First-principles data

Calculations on Pd9Bi2Te (P4/mmm) with DFT (r2SCAN) yield a reflectance (λ = 450 nm) of 60 %, a reflectance (λ = 550 nm) of 64 %, a reflectance (λ = 633 nm) of 64 % and a reflectance (λ = 650 nm) of 64 %. Calculations on Ba8Sr3 (C2/m, monoclinic) with DFT (r2SCAN) yield a plasma energy of 0.93 eV, an rms Fermi velocity ⟨v_F²⟩^(1/2) of 1.87 ×10⁵ m/s, a product of resistivity and mean free path of 119 ×10⁻¹⁶ Ω m², a plasma frequency along the direction where it is lowest of 0.83 eV, a highest plasma frequency ωp in any direction of 1.00 eV and a product of bulk resistivity and mean free path (ρ0λ) along the optimal axis of 106 ×10⁻¹⁶ Ω m². Calculations on Y4GaTe2S (P2/m, monoclinic) with r²SCAN+rVV10 yield a mean atoms-in-molecules (AIM) charge on Y of 1.68 e, a mean atoms-in-molecules (AIM) charge on Ga of -2.17 e, a mean atoms-in-molecules (AIM) charge on Te of -1.44 e and a mean atoms-in-molecules (AIM) charge on S of -1.65 e. Calculations on Dion–Jacobson layered perovskite RbCa2Nb3O10 with hybrid DFT (HSE06) yield a calculated minimum direct band gap of 3.53 eV and a calculated band gap with SOC of 3.01 eV. Calculations on SrCa4Cu2N4 (P4/ncc, tetragonal) with DFT (r2SCAN) yield a mean Sr Bader volume of 21.3 Å^3, a mean Ca Bader volume of 14.1 Å^3, a mean Cu Bader volume of 23.1 Å^3 and a mean N Bader volume of 19.7 Å^3. With DFT (r2SCAN), we obtain for La3CoCu (P-1) a C11 of 50.9 GPa, a C12 of 31.1 GPa, a C13 of 28.8 GPa, a C22 of 49.7 GPa, a C23 of 33.7 GPa and a C33 of 72.6 GPa. Calculations on CaGe (Cmcm, orthorhombic) with DFT (r2SCAN) yield a PDOS(EF) of calcium 3d orbitals per eV per atom of Ca of 0.36, a PDOS(EF) of germanium 4s orbitals per eV per atom of Ge of 0.030 and a PDOS(EF) of germanium 4p orbitals per eV per atom of Ge of 0.22. Calculations on Ca2LaNi (Amm2, orthorhombic) with DFT (r2SCAN) yield a cell volume per atom of 32.8 Å³ per atom. Calculations on PbZr2O2 (I4/mmm, tetragonal) with DFT (r2SCAN) yield a maximum ρλ over the transport axes of 86.2 ×10⁻¹⁶ Ω m². With DFT (r2SCAN), we obtain for La8Si5As (I-4) an elastic shear modulus of 28.9 GPa, a Young's modulus of elasticity of 73.5 GPa, a Poisson's ratio of 0.27, a theoretical density of 5.43 g/cc, a bulk modulus under hydrostatic loading of 54.0 GPa and an elastic anisotropy (universal index) of 0.09. With DFT (r2SCAN), we obtain for YSc2 (Cmcm, orthorhombic) a cell volume per atom of 27.8 Å³ per atom. With r²SCAN+rVV10, we obtain for Bi2O2BrCl (P4mm, tetragonal) an energy above the convex hull of 2 meV atom⁻¹, a cohesive energy of 3.66 eV atom⁻¹, a theoretical density of 7.94 g/cc and a formation energy with SOC of -1.239 eV atom⁻¹. With DFT (r2SCAN), we obtain for La4PtZn3 (P4/mmm, tetragonal) (remark: metallic, and in good metals electrons carry most of the heat) a B/G of 2.72, a longitudinal elastic wave velocity (vl) of 3.35 km/s, a transverse speed of sound of 1.67 km/s, a Debye-averaged speed of sound of 1.87 km/s, a ΘD of 188 K and a κ_min of 0.42 W/m-K. With r²SCAN+rVV10, we obtain for Ac3SiSe2 (Immm, orthorhombic) a cell volume per atom of 32.5 Å³ per atom. Calculations on Sc4RhCu2Ga (R-3m, rhombohedral) with DFT (r2SCAN) yield a dNN(Sc–Rh) of 2.74 Å, a dNN(Sc–Cu) of 2.77 Å and a dNN(Sc–Ga) of 2.85 Å. Calculations on Y8As3PSe3 (R-3m, rhombohedral) with r²SCAN+rVV10 yield a wavelength of the dip in reflectivity of 600 nm and a R at the reflectance dip of 17 %.